Computed values

alpha-quartz silica, defect pair of interstitial O and a Hf atom occupying a Si lattice site, C1-symmetric defect with net charge 0 by DFT-r2SCAN → O-O bond distance at the defect site 1.522 Å, total spin magnetic moment 0 μ_B